DFT results

According to PBE+U, Ag3GdBr6 in R-3 has a cell volume per atom of 30.1 Å³/atom.

At the PET-OMat-S (machine-learned potential) level, Y3Ga4N7 in C2/m shows a cell volume per atom of 12.4 Å³/atom.